Calculated properties

With WC, we obtain for the Eu-Bi compound EuBi3 [P4/mmm, #123] (-1.5% biaxial strain in the (001) plane) a density of states within about 0.4 eV of the Fermi energy of 1.120 states/eV per atom and a largest local magnetic moment (spin contribution) of 6.744 Bohr magnetons.
Calculations on D8m Mo5Si3 (+1% biaxial strain in the (001) plane) with PBE yield a density of states within about 0.4 eV of the Fermi energy of 0.661 states/eV per atom, an E_strained − E_unstrained of 4.160 meV/atom and a ⟨σ∥⟩ (tension positive) of 4.726 GPa.